Compound	System	Method	Remark	Result
aqueous oxidation of the Ge-H bond of GeH(GeH3)2-H (a cluster model of germanium) by H2O2 with NH3	microsolvated by 3 additional waters, 1 M etchant with its components preassociated, oxidation in a single step	LC-ωPBE-D3(BJ)/SMD//B3LYP-D4	this method missed its lab check; B3LYP-D4 and ωB97M-V disagree, so the saddle may be misplaced; ωB97M-V's barriers for Ge and SiGe are far above those from measured etch rates	overall free-energy barrier ΔG‡ (25 °C, largest climb from the reactants or any earlier minimum) 174.7 kJ/mol; log10 of the Eyring rate constant per bond (s⁻¹) at 25 °C and 1 M preassociated etchant -17.8
exchange reaction Si(OCH3)4(g) + BH3(g) → SiH(OCH3)3(g) + BH2OCH3(g)	-	PW6B95-D3(BJ)//ωB97X-D3(BJ)	not checked against measurements	ΔH‡ (298 K, singlet path, vs. separated reactants) -5.3 kJ/mol
α-cristobalite SiO2(101) with 4.9 single silanols per nm²	O atom (in a molecule with no bond to the surface; bonded to C and Si; one of 2 alike) of intact adsorbed (3-aminopropyl)triethoxysilane, coverage 0.61 per nm²	r²SCAN+rVV10	-	bond length d(O-C) 1.43 Å; bond length d(O-Si) 1.63 Å; vertical offset Δz from the highest non-H atom of the pre-adsorption surface 2.7 Å
a-Si3N4 with 4.3 NH2/nm² and 4.3 NH/nm²	reaction [C2H3O2]* + Ru(dmbd)(CO)3 → [C2H3O2]Ru(dmbd)(CO)2* + CO (Ru(dmbd)(CO)3 = tricarbonyl(2,3-dimethylbutadiene)ruthenium) at a full inhibitor layer of acetic acid (bound by AcOH + NH2* → C2H3O2* + NH3; 4.3 per nm²), less one molecule per cell,, 1.16 nm² supercell, gas pressure 10 Pa	transition-state theory on r²SCAN+rVV10	not checked against measurements; an unconfirmed saddle; its edge-sharing tetrahedra may be unusually reactive; one patch of a glass that a learned potential made; the slab has a lower form; with estimated vibrations	log10 of the frequency factor for reaction of the adsorbed molecule in s⁻¹ at 250 °C 11.4; log10 k_fwd (k_fwd in s⁻¹, adsorbed reactant) at 250 °C -5.7